SCAN gives ZrAuTl [No. 216] a density of 12.12 g/cm³.
r²SCAN gives Zr2AuIn2 [No. 83] a density of 9.60 g/cm³, an energy above competing phases of 122 meV/atom, a cohesive energy of 4.34 eV/atom and a states at Fermi level of 0.42 per eV per atom.
r²SCAN predicts that Ga2Ge [No. 63] has a density of 5.82 g/cm³, an energy above competing phases of 57 meV/atom, a cohesive energy of 3.13 eV/atom and a states at Fermi level of 0.10 per eV per atom.
r²SCAN gives BaGdO [No. 123] a density of 4.91 g/cm³, a cohesive energy of 4.98 eV/atom and a states at Fermi level of 0.44 per eV per atom.
r²SCAN predicts that LuGa3O6 [No. 33] has a density of 7.23 g/cm³, an energy above competing phases of 39 meV/atom and a cohesive energy of 5.51 eV/atom.
r²SCAN predicts that YSnRuO6 [P-31c] has a density of 5.84 g/cm³, an energy above competing phases of 40 meV/atom and a cohesive energy of 5.53 eV/atom.
r²SCAN gives TlAgCd6O8 [No. 225] a density of 8.71 g/cm³, an energy above competing phases of 21 meV/atom, a cohesive energy of 3.19 eV/atom and a states at Fermi level of 0.11 per eV per atom.
r²SCAN+rVV10 predicts that Ru3As2 [P21/m] has a density of 10.37 g/cm³, an energy above competing phases of 144 meV/atom, a cohesive energy of 5.38 eV/atom and a states at Fermi level of 0.60 per eV per atom.
r²SCAN+rVV10 predicts that Al3SbO6 [No. 12] has a density of 4.31 g/cm³, an energy above competing phases of 30 meV/atom and a cohesive energy of 5.98 eV/atom.
r²SCAN predicts that Hf6Ge [I4/mcm] has a density of 12.67 g/cm³, an energy above competing phases of 112 meV/atom, a cohesive energy of 6.20 eV/atom and a states at Fermi level of 0.80 per eV per atom.
r²SCAN gives Ta2Au2Ge [Cmcm] a density of 15.96 g/cm³, an energy above competing phases of 245 meV/atom, a cohesive energy of 5.33 eV/atom and a states at Fermi level of 0.54 per eV per atom.
r²SCAN+U predicts that Cu3FeO3 [No. 38] has a density of 6.47 g/cm³ and an energy above competing phases of 162 meV/atom.
r²SCAN+U predicts that CuO2 [No. 58] has a density of 5.36 g/cm³ and an energy above competing phases of 154 meV/atom.
r²SCAN predicts that Ta5Sn4 [No. 83] has a density of 12.31 g/cm³, a cohesive energy of 5.71 eV/atom and a states at Fermi level of 0.545 per eV per atom.
r²SCAN+rVV10 predicts that BiNiO2F [No. 8] has a density of 8.33 g/cm³, an energy above competing phases of 87 meV/atom and a cohesive energy of 4.41 eV/atom.
r²SCAN gives CrAgIn8 [No. 63] a density of 7.44 g/cm³, a cohesive energy of 2.55 eV/atom and a states at Fermi level of 0.41 per eV per atom.
r²SCAN gives Hf4WAl2Si [I4/mcm] a density of 11.22 g/cm³, an energy above competing phases of 77 meV/atom and a cohesive energy of 6.12 eV/atom.
r²SCAN+rVV10 predicts that Cu2SnPS4F [No. 14] has a density of 4.15 g/cm³, an energy above competing phases of 52 meV/atom and a cohesive energy of 3.86 eV/atom.
r²SCAN gives Ti5Ga3O [No. 193] a density of 5.94 g/cm³, an energy above competing phases of -16 meV/atom, a cohesive energy of 4.93 eV/atom and a states at Fermi level of 0.52 per eV per atom.
r²SCAN predicts that K3OsNb2O6(BO3)2 [Pmm2] has a density of 4.56 g/cm³, an energy above competing phases of 16 meV/atom and a cohesive energy of 5.91 eV/atom.
GGA-PBEsol gives MgZrV2Ge2 [No. 107] a density of 6.10 g/cm³, an energy above competing phases of 160 meV/atom and a states at Fermi level of 0.83 per eV per atom.
r²SCAN gives MnRhAl2 [No. 123] a density of 6.56 g/cm³, an energy above competing phases of 35 meV/atom, a cohesive energy of 4.67 eV/atom and a states at Fermi level of 0.32 per eV per atom.
r²SCAN gives Ba2GeSiP4 [No. 134] a density of 3.06 g/cm³, an energy above competing phases of 288 meV/atom and a cohesive energy of 3.82 eV/atom.
r²SCAN predicts that SrGeO2 [No. 85] has a density of 3.41 g/cm³, an energy above competing phases of 423 meV/atom and a cohesive energy of 4.82 eV/atom.